MACE-MPA-0 (machine-learned potential) predicts that Y3CuGa2Al3 (space group P-62m) has a formation energy from the elements of -0.6 eV per atom.